F2 on unpassivated GaAs(110), coverage 0.74 per nm², reacted: split into F (on As) and F (on Ga), 1 F-F bond opened by ωB97M-V//r²SCAN+rVV10 (remark: the same calculation in r2SCAN+rVV10 missed its lab check) → reactive adsorption energy from the gas (negative if exothermic) -6.21 eV
an O vacancy with added NH near the interface of GeO2 on Ge(001), 0.4 Å into the amorphous GeO2 from interface 1 by HSE06 (remark: one site in one model; not checked against measurements) → passivation reaction energy (negative if exothermic) exchanging atoms with N2 molecules and H2 molecules (Fermi level at mid-gap of Ge) -1.26 eV, passivation reaction energy (negative if exothermic) from NH3, releasing H2 (Fermi level at mid-gap of Ge) -0.15 eV